DFT results

PBEsol run on YB6 (Pm-3m) finished: D(E) averaged from about 0.2 eV below to about 0.2 eV above EF = 0.116 states/eV per atom
LDA run on NbWO4 (#65), (100) facet, 14.0 Å slab finished: D(E) averaged from about 0.2 eV below to about 0.2 eV above EF = 0.522 states/eV per atom
PBEsol run on fluorite-type CoSi2 (Fm-3m), (110) surface, 9.4 Å film finished: D(E) averaged from about 0.2 eV below to about 0.2 eV above EF = 0.548 states/eV per atom
PBE run on ordered Zr0.5Ti0.5Si (#31), (100) facet, 9.3 Å slab finished: D(E) averaged from about 0.2 eV below to about 0.2 eV above EF = 0.505 states/eV per atom
PBEsol run on Heusler TiCo2Sn (#225), (110) facet, 8.5 Å slab finished: D(E) averaged from about 0.2 eV below to about 0.2 eV above EF = 0.791 states/eV per atom, degree of spin polarisation around EF = 4.86 %, highest spin magnetic moment among all atomic sites = 0.663 μ_B
RPBE run on W4BO (I-4m2), (100) surface, 4.4 Å film finished: D(E) averaged from about 0.2 eV below to about 0.2 eV above EF = 0.626 states/eV per atom
PBEsol run on FePTe3 (#12), 2D form, 2-layer stack (remark: doubtful: the average over energy may be far from the value at the Fermi level itself, and can even change the other way) finished: D(E) averaged from about 0.2 eV below to about 0.2 eV above EF = 0.501 states/eV per atom
LDA (VWN) run on LiHg3 (#194), (0001) facet, 7.2 Å slab (remark: doubtful) finished: D(E) averaged from about 0.2 eV below to about 0.2 eV above EF = 0.473 states/eV per atom
revPBE run on cubic double perovskite Ba2CaOsO6 finished: D(E) averaged from about 0.2 eV below to about 0.2 eV above EF = 0.486 states/eV per atom, degree of spin polarisation around EF = 80.51 %, highest spin magnetic moment among all atomic sites = 1.110 μ_B
LDA run on fluorite-type titanium dihydride, (111) facet, 15.3 Å slab finished: D(E) averaged from about 0.2 eV below to about 0.2 eV above EF = 0.711 states/eV per atom
LDA run on FeMn (#221) (remark: doubtful: the cells may differ in a second way, such as a distortion that only some of them made, so their differences needn't come from the stated change) finished: D(E) averaged from about 0.2 eV below to about 0.2 eV above EF = 1.261 states/eV per atom
PBE run on nickel (Ni), (111) facet, 10.2 Å slab finished: D(E) averaged from about 0.2 eV below to about 0.2 eV above EF = 1.798 states/eV per atom, degree of spin polarisation around EF = -80.97 %, highest spin magnetic moment among all atomic sites = 0.662 μ_B